First-principles data

A S(As) center in cubic BAs (F-43m, #216) was studied in HSE06, where its d_min(S–B), q = 0 equals 1.95 Å and its S displacement from the ideal lattice site, charge state 0 equals 0.15 Å.
A S(N) center in Al7BN8 (Cm, #8) (ordered alloy, 2a site coordinated by 1 B and 3 Al at an average distance of 1.83 Å) was studied in r2SCAN (remark: this charge state isn't settled), where its d_min(S–B), q = +1 equals 2.01 Å, its S displacement from the ideal lattice site, charge state +1 equals 0.06 Å, its d_min(S–B), q = -1 equals 1.98 Å and its S displacement from the ideal lattice site, charge state -1 equals 0.02 Å.